Simulation summary

Formula & Symmetry & System & Theory & Remark & Result \\
\hline
Pd$_7$Se$_4$ & P2$_1$2$_1$2, No. 18 & - & r2SCAN, from the optical spectrum & - & plasma energy of the free electrons 2.29 eV \\
MnCo2Al4 & P4/mmm & (001) surface & r2SCAN & - & work function 4.0 eV \\
Ga5As3Se3 & Pmm2 & (132) surface & r2SCAN & - & surface energy 0.6 J/m2 \\
hexagonal NdHBr2 & P63/mmc & - & an optimally tuned hybrid (PBE-based) & 4f levels left out & calculated excess of the least direct gap over the band gap, by the optimally tuned hybrid 0.05 eV; tuned share of exact exchange at short range 32.6 %; spread of the Wannier function that it's tuned on 2.17 Å² \\
Cd$_2$MgS$_3$ & Imm2, No. 44 & - & r2SCAN+rVV10 & - & lattice thermal conductivity in its best direction at 300 K by the Boltzmann equation in r2SCAN 10.41 W/(m K) \\
Fe$_6$ScGe$_4$ & R-3m, No. 166 & - & r2SCAN & - & shear modulus 71 GPa; Young's modulus 182 GPa \\
Li2MnCrO4 & C2/m & - & HSE06 & - & calculated band gap 2.8 eV \\
Ga$_7$Au$_4$Y$_3$ & C2/m, No. 12 & - & r2SCAN & - & formation energy -0.7 eV/atom \\
Pd4InGe & Pnma & - & r2SCAN, from the Fermi surface & - & mean plasma frequency 4.95 eV \\
Rb$_2$SeS$_2$ & Cmc2$_1$, No. 36 & - & r2SCAN+rVV10 & - & lattice thermal conductivity in its best direction at 300 K by the Boltzmann equation in r2SCAN 0.91 W/(m K) \\
wadeite-type ZrRb$_2$Si$_3$O$_9$ & - & - & HSE06 & - & calculated band gap 6.7 eV \\
Ag$_2$GeO$_3$ & P2$_1$2$_1$2$_1$, No. 19 & - & phonons at Γ and the response to a field (r2SCAN) & - & static permittivity, as AMSET was given it 9.6; polar phonon's effective energy 35 meV \\